We ran r2SCAN+rVV10 on NiO4F2 (Pca2_1) and found that its m_h* (∥ c) is 24 mₑ and its m_h* along b is 38 mₑ.
We ran hybrid DFT (HSE06) on silver fluoroborate (Cmcm) and found that its calculated direct band gap is 5.43 eV, its calculated E_g^SOC is 5.18 eV and its calculated lowest direct energy gap with spin–orbit effects is 5.28 eV.
We ran r2SCAN+rVV10 on Hf2SeS3 (P-3m1) and found that its distance between the nearest hafnium and sulfur atoms is 2.54 Å and its distance between the nearest hafnium and selenium atoms is 2.66 Å.
When Au8Y (I4/mmm) is calculated with DFT (r2SCAN), the hyperbolic window width is 0.00 eV and the average interband dielectric loss factor ε″ over the 800–2500 nm band is 51.
When CaPd4Ga2 (P42/mnm) is calculated with DFT (r2SCAN), the hyperbolic window width is 0.00 eV and the average interband dielectric loss factor ε″ over the 800–2500 nm band is 34.
When GaAu6Hf2 (C2/m) is calculated with DFT (r2SCAN), the interband ε_2 at 3 eV is 15 and the interband ε_2 at 5 eV is 9.5.
We ran DFT (r2SCAN) on Mg5AgO6 (C2/m) and found that its shear modulus is 100 GPa, its Young's modulus is 247 GPa, its lateral contraction ratio ν is 0.24, its calculated density is 4.53 g cm⁻³, its incompressibility K is 155 GPa and its universal anisotropic index is 0.21.
When NiHfAs (P-6m2) is calculated with DFT (r2SCAN), the calculated E_g^SOC is 0.00 eV.
We ran DFT (r2SCAN) on ZnAg2Mg6 (P-3m1) and found that its density of electronic states at ε_F is 0.29 per eV per atom.
We ran DFT (r2SCAN) on Sn5SrBa4O15 (P4/mmm) and found that its zz component of the Sr electric-field-gradient tensor in its principal axis system is -0.17 ×10²¹ V/m², its η of the EFG at Sr is 0.00, its Sr quadrupolar coupling constant C_Q (absolute value) is 1.26 MHz and its highest pure quadrupole resonance frequency of strontium is 0.209 MHz.
We ran DFT (r2SCAN) on TiAl3-type Ga3Nb and found that its abs. cross section per particle volume (small sphere in water, 400–700 nm) is 5.2 μm²/μm³ and its abs. cross section per particle volume (small sphere in water, 700–1350 nm) is 1.5 μm²/μm³.
When Pt2BiO6 (P-31m) is calculated with DFT (r2SCAN), the distance between the nearest platinum and oxygen atoms is 2.00 Å and the distance between the nearest bismuth and oxygen atoms is 2.31 Å.
We ran DFT (r2SCAN) on MgCa3O4 (Pmmm) and found that its energy separation between the two highest valence bands is 0.00 eV.
When Fe2Mn3 (R-3m) is calculated with DFT (r2SCAN), the reflectivity at 450 nm is 50 %, the reflectivity at 550 nm is 51 %, the reflectivity at 633 nm is 60 % and the reflectivity at 650 nm is 61 %.
When La2FeAgN (P4/mmm) is calculated with DFT (r2SCAN), the ρλ product along the least favorable axis is 21.7 ×10⁻¹⁶ Ω m².
When Zr3Ni6Ge5 (Pmmn) is calculated with DFT (r2SCAN), the distance between the nearest nickel and germanium atoms is 2.32 Å, the distance between the nearest zirconium and germanium atoms is 2.83 Å and the distance between the nearest zirconium and nickel atoms is 2.83 Å.
We ran r2SCAN + SOC on Ca2Li2Si5O13 (P-1) and found that its r2SCAN+SOC band gap is 5.58 eV.
We ran DFT (r2SCAN) on MgRuCuGa (F-43m) and found that its abs. cross section per particle volume (small sphere in water, 400–700 nm) is 23 μm²/μm³ and its abs. cross section per particle volume (small sphere in water, 700–1350 nm) is 6.2 μm²/μm³.
When BaP8 (P-1) is calculated with DFT (r2SCAN), the single-crystal elastic constant C11 is 77.7 GPa, the single-crystal elastic constant C12 is 21.3 GPa, the single-crystal elastic constant C13 is 23.6 GPa, the single-crystal elastic constant C22 is 82.1 GPa, the single-crystal elastic constant C23 is 22.9 GPa and the single-crystal elastic constant C33 is 85.3 GPa.
We ran r2SCAN+rVV10 on C10H6N2O6Re2 (P2_1/m) and found that its formation energy from the elements is -0.38 eV/atom.
We ran DFT (r2SCAN) on MoVB2 (Amm2) and found that its zz component of the V electric-field-gradient tensor in its principal axis system is 0.38 ×10²¹ V/m², its η of the EFG at V is 0.55, its V quadrupolar coupling constant C_Q (absolute value) is 0.475 MHz, its highest pure quadrupole resonance frequency of vanadium is 0.098 MHz, its zz component of the Mo electric-field-gradient tensor in its principal axis system is -2.61 ×10²¹ V/m² and its η of the EFG at Mo is 0.84.
When CsNaAu (I4/mmm) is calculated with DFT (r2SCAN), the wavelength of the dip in reflectivity is 560 nm and the reflectance at the dip is 7 %.
When Ta4BTe4 (Pbam) is calculated with r2SCAN+rVV10, the density of electronic states at ε_F is 0.45 per eV per atom.
We ran r2SCAN+rVV10 on BiEuCa2Na3Sb2 (Amm2) and found that its mean energy of the filled bismuth 6p states measured from the valence band edge is -2.04 eV, its 5s-projected electron count per Sb site in the occupied bands is 1.7, its mean energy of the filled antimony 5s states measured from the valence band edge is -9.06 eV, its 5p-projected electron count per Sb site in the occupied bands is 4.6 and its mean energy of the filled antimony 5p states measured from the valence band edge is -2.16 eV.